DFT results

Ni$_7$Zn$_2$Ga$_3$ (Fmmm, No. 69) / DFT-r2SCAN / lightness (L*) 80 / color coordinate a* 0.00 / b* 15 / CIELAB chroma C* 15
LaMg$_6$Ag$_2$ (P4/mmm, No. 123) / DFT-r2SCAN / lightness (L*) 90 / color coordinate a* -1 / b* -3 / CIELAB chroma C* 3